When AcOCl (space group P4/nmm, No. 129) is calculated with DFT-HSE06, the net spin moment is 0.00 μ_B/atom.

When Tl2HgTe2 (space group Pbam) is calculated with r2SCAN+rVV10, the atomic volume is 34.2 Å³ per atom.

When Co2TiGa (space group Fm-3m) is calculated with a learned potential, quasi-harmonic to first order, on a structure that the potential relaxed and DFT didn't, the coefficient of linear thermal expansion parallel to c at 300 K (machine learning force field) is 9.3 10⁻⁶/K.

We ran DFT-HSE06 on KPt2S3 (space group R-3m) and found that its computed band gap is 2.21 eV.

We ran PBE0 on CsAsF₆ (space group P3m1, No. 156) and found that its atomic volume is 21.7 Å³ per atom.

We ran r2SCAN+rVV10 on CsAgCd2P2 (space group C2/m) and found that its bulk modulus is 31 GPa.

We ran DFT-r2SCAN on ZnIr₂Mn (space group Fm3̄m, No. 225) and found that its net spin moment is 0.00 μ_B/atom.

When InMnMgTe₃ (space group P3m1, No. 156) is calculated with r2SCAN+rVV10, the net spin moment is 0.00 μ_B/atom.